Calculated properties

Substitutional vanadium on the aluminum site in α-Al2O3 (space group R-3c, #167) (μ_tot(q = +1) = 1 μB, μ_tot(q = 0) = 2 μB) was studied in DD-r²SCAN (remark: such barriers missed their lab check, and real ones can be far lower), where its Marcus-theory energy barrier to hole capture, initial charge 0 equals 0.68 eV.

the gas-phase protolysis Cu(hfac)(vtms) + HI → Cu(vtms)I + Hhfac (Hhfac: hexafluoroacetylacetone (enol), hfac: hexafluoroacetylacetonate, vtms: vinyltrimethylsilane, SiC5H12) was studied in ωB97M-V//ωB97X-D3(BJ) (remark: this method missed its lab check on transition metals' reaction enthalpies), where its ΔrH(298 K) equals -11.2 kJ mol⁻¹, its Gibbs free energy of the products relative to the reactants at 100 °C and 1 bar equals -29.6 kJ mol⁻¹, its Gibbs free energy of the products relative to the reactants at 200 °C and 1 bar equals -34.8 kJ mol⁻¹, its Gibbs free energy of the products relative to the reactants at 300 °C and 1 bar equals -39.9 kJ mol⁻¹ and its Gibbs free energy of the products relative to the reactants at 400 °C and 1 bar equals -44.8 kJ mol⁻¹.

Within r²SCAN-D4/SMD//B3LYP-D4, the aqueous cleavage of the Si-Si bond of SiF3-Si(SiH3)(GeH3)2 (a cluster model of SiGe) by HF2⁻ (3 further explicit waters, etchant at 1 mol/L, associative path) (remark: this method missed its lab check; the vibrations don't confirm a saddle) is found to have a Gibbs free energy of TS3 relative to separated reactants (Si–Si cleavage, 25 °C) of 10.2 kJ mol⁻¹.

The Cl adatom on the (110) surface of W (space group Im-3m, #229) (surface: vicinal (5 4 -1) (no reconstruction), step-edge direction: [1-11], terrace width: 11.6 Å, coverage: 1 Cl per 8.2 Å of step, adsorption site: step, coordination: 2 W (step edge) + 1 W (terrace)) was studied in DFT (PBEsol), where its height relative to the unrelaxed step edge equals 1.81 Å, its in-plane offset Δx from the unrelaxed step edge in the step-down direction equals -0.69 Å and its shortest chlorine-tungsten distance equals 2.46 Å.

a Si vacancy near the interface of a HfO2/SiO2 stack on Si(001) (4.4 Å inside the Si from Si/SiO2 interface 1 (top (001) face of Si), site with 4 bonds to Si) was studied in HSE06 hybrid DFT (remark: one site in one model; a nearby site is lower; a lower state of another sort isn't counted; the defect moves or rebonds away from this site; this method missed its lab check), where its thermodynamic transition level ε(-1/-2) relative to the Si valence band maximum equals 0.97 eV, its E_CBM(Si) − ε(-1/-2) equals 0.16 eV, its ε(-1/-2) − E_VBM, a-SiO2 equals 4.93 eV, its CTL (-1/-2) depth below the a-SiO2 CBM equals 2.54 eV, its ε(-1/-2) − E_VBM, a-HfO2 equals 4.17 eV and its CTL (-1/-2) depth below the a-HfO2 CBM equals 1.38 eV.

Within RPBE//rev-vdW-DF2, the reaction Zr(CH3)2(Cp)* → Zr(CH3)2* + (Cp)* on Al-terminated D023-ZrAl3(110) (remark: a much lower path may exist; DFT didn't follow the whole path) is found to have a transition-state energy relative to the adsorbed reactant of 1.81 eV.

the wet-etch cleavage of the Si–O linkage of the Si cluster SiH2(SiH3)–OH by water in aqueous medium (3 additional explicit water molecules, pure water, direct pathway without an adduct, not the lowest path found) was studied in DLPNO-CCSD(T)/CBS//B3LYP-D4 plus ωB97M-V/SMD solvation (remark: this method missed its lab check), where its ΔG‡(25 °C, largest rise from reactants or any earlier minimum) equals 108.9 kJ mol⁻¹.

Within HISS, an As vacancy in the interfacial region between Al2O3 and the Ga-terminated GaAs(001) substrate (4.7 Å into the GaAs from interface 1, the upper cation-terminated (001) face of GaAs against Al2O3, at a site bonded to 4 Ga, Fermi level at the VBM of GaAs, against grey As) (remark: one site in one model; a nearby site is lower; a lower state of another sort isn't counted; not checked against measurements) is found to have an E_form(q = +3) of 3.01 eV.

Within r²SCAN+rVV10, the etch step Cl2(g) → Cl (on 1 Ga) + Cl (on 1 Sb) (Cl2 breaking its Cl-Cl bond) on unpassivated GaSb(110) surface (cell area 1.58 nm²) (remark: charges from the smooth valence density) is found to have a Σq_Bader (gas-derived atoms, products adsorbed) of -1.15 e.

Within RPBE//r²SCAN+rVV10, the etch step (*Ge)GeBr3 + HBr(g) → *GeH + GeBr4(g) (HBr breaking the last Ge-Ge back bond; once the site has reacted with 2 HBr) on Ge(100)-(2×1):Br with one Br per dimer atom (cell area 1.28 nm²) (remark: r2SCAN+rVV10 missed its lab check on barriers; a barrierless path may exist; a higher saddle may lie on the way; includes the strain of a crowded layer; the saddle covers only a later part of the step) is found to have an activation barrier relative to the adsorbed reactants of -0.38 eV, a TS energy relative to isolated reactants of -0.31 eV and an overall reaction barrier, taken as the greatest climb from any state to a later one on the energy profile including desorption of 0.07 eV.

A Ga atom (with a share of the trapped electrons; neighbours O at 1.84, 1.93 and 1.98 Å; nearest metal Zn at 2.71 Å; 1.69 Å from the defect) at an O vacancy holding one H (charge -1; as H on metal; the missing O was bonded to 1 In, 1 Ga and 2 Zn; nearest metals Ga at 1.7 Å, Zn at 1.9 Å, In at 2.1 Å, Zn at 2.2 Å and Zn at 3.4 Å) in non-crystalline InGaZnO4 formed by cooling at 270 kelvin per picosecond was studied in HSE06 ΔSCF on r²SCAN geometries (remark: not checked against measurements; a learned potential made the glass; metals trap two of the electrons, and in HSE06 such forms are almost never as stable as charge +1; without the cell's charged background, about 0.2 eV higher per unit of positive charge), where its Ga 2p chemical shift in binding energy, referenced to the average of all Ga sites in the defect-free film equals -0.57 eV.

Within rev-vdW-DF2//r²SCAN+rVV10, the reaction C2H2(g) → C2H2* (addition to dangling bonds; one C atom bonds to each site) at two top atoms that face each other across a trough (bare Si and bare Si) on Si(110) surface with all other surface sites capped by H (1.25 nm² supercell) (remark: not checked against measurements) is found to have an energy of the product relative to the separated reactants of -2.96 eV.

Within HSE06 + transition-state theory with r²SCAN prefactors, an interstitial N2 molecule in amorphous In-Ga-Zn oxide (In:Ga:Zn = 2:1:3) (mean over sites beside voids) (remark: a learned potential made the glass; not checked against measurements; a lower hop is often missed; one hop doesn't show how mobile it is) is found to have a log₁₀(k/s⁻¹) of the lowest-barrier N2 migration hop at 100 °C, q = 0 of -11.0, a log₁₀(k/s⁻¹) of the lowest-barrier N2 migration hop at 250 °C, q = 0 of -4.2 and a log₁₀(k/s⁻¹) of the lowest-barrier N2 migration hop at 400 °C, q = 0 of -0.4.

a (111)-oriented Ni surface (space group Fm-3m, #225) (without surface reconstruction) was studied in LDA on rescaled PBEsol geometries (remark: not checked against measurements), where its surface energy γ equals 2.50 J/m². When Ni (Fm-3m) is measured, the mean surface energy is 1.82 J/m².

Within rev-vdW-DF2, the band of the C-O stretch of O bonded to C and Mo (one mode per cell) at the reacting site after the step W(CO)6 → W(CO)5* + CO* on uncovered (110) face of molybdenum (1.1 nm² surface cell) (remark: such values missed their lab check in r2SCAN+rVV10; the product may have lower forms) is found to have a harm. freq. of 1240 1/cm.

decomposition of surface-bound Rh(cyclo-C(CH2)CHCHCHCH) to adsorbed Rh and adsorbed cyclo-C(CH2)CHCHCHCH on rhodium (100) was studied in harmonic transition-state theory on optB88-vdW//rev-vdW-DF2 (remark: the same calculation in rev-vdW-DF2 missed its lab check on barriers), where its log10 of the reverse rate coefficient in s⁻¹ per surface site at 300 °C, for unit coverages of the reacting species equals 5.7.